- N(CH$_{3}$)$_{2}$-covered Al/Cu-terminated η2-CuAl(001) surface (axes b < c < a), cell cross-section 1.23 nm^2: RPBE//rev-vdW-DF2 (remark: not checked against measurements) average formation energy ΔE$_{form}$ per adsorbed species at 0.8 adsorbates/nm², with gaseous CH$_{4}$, NH$_{3}$ and H$_{2}$ as references 1.76 eV, average formation energy ΔE$_{form}$ per adsorbed species at 1.6 adsorbates/nm², with gaseous CH$_{4}$, NH$_{3}$ and H$_{2}$ as references 1.73 eV, average formation energy ΔE$_{form}$ per adsorbed species at 5.7 adsorbates/nm², with gaseous CH$_{4}$, NH$_{3}$ and H$_{2}$ as references 2.74 eV